Simulation summary

[MACE-MPA-0 (machine-learned potential)] orthorhombic ZnAg3Sr2 in Fmmm, Ga-for-Zn substitution, 1 in 6: substitutional energy = -0.2 eV
[rVV10] Pt3S2Se2Te2 in P3m1, N substituting for S (site 2 of 2), 1 in 8: substitutional energy = 3.4 eV
[PET-OMat-S (machine-learned potential)] wurtz-stannite CdAg2SiS4, As-for-S substitution (site 1 of 3), 1 in 16: substitutional energy = 1.6 eV
[HSE06+D3(BJ)] monoclinic SbAs3Te6 in P21/m, Pb-for-Sb substitution, 1 in 4 (remark: doubtful: it includes the strain energy of another functional's geometry): substitutional energy = -0.2 eV
[PET-MAD-S 1.6 (machine-learned potential)] trigonal Ga2Rh2Ge in P-3m1, Si-for-Ga substitution, 1 in 12: substitutional energy = 0.0 eV
[vdW-DF2] monoclinic ordered Sc0.875Al0.125N in P2/m, C-for-N substitution (site 3 of 4), 1 in 16 (remark: doubtful: it includes the strain energy of another functional's geometry): substitutional energy = 3.6 eV
[SG4] Ba2LaNbO6 in C2/m, Ag substituting for Nb, 1 in 4 (remark: doubtful: it includes the strain energy of another functional's geometry): substitutional energy = 10.8 eV
[HSE06] Mg2Zn5S7 in R3m, Li substituting for Mg (site 2 of 2), 1 in 6 (remark: doubtful: it includes the strain energy of another functional's geometry): substitutional energy = 2.6 eV
[HSE06] cubic Nb2Ca2O7 in Fd-3m, Ru-for-Ca substitution, 1 in 8: substitutional energy = 6.5 eV
[r2SCAN] triclinic TlHSnF6 in P1, In-for-Sn substitution, 1 in 4 (remark: doubtful: it includes the strain energy of another functional's geometry): substitutional energy = 1.8 eV
[PET-OMat-S (machine-learned potential)] cubic Co3RhN in Pm-3m, C-for-N substitution, 1 in 8: substitutional energy = 0.8 eV
[HSE06] α-PbO2-type SnO2 in Pbcn, Pd substituting for Sn, 1 in 8 (remark: doubtful: it includes the strain energy of another functional's geometry): substitutional energy = 4.6 eV